Calculated properties

Task: estimate the DFT-r2SCAN result for a Cl_C-O_i pair in 4H-SiC (P63mc) (4H polytype, charge -1, Cs symmetry, local vibrational mode: the only one found about its light atoms) (remark: further local modes may be missing).
Answer: harmonic ¹⁶O → ¹⁸O isotope shift for the defect O atom -21.7 cm⁻¹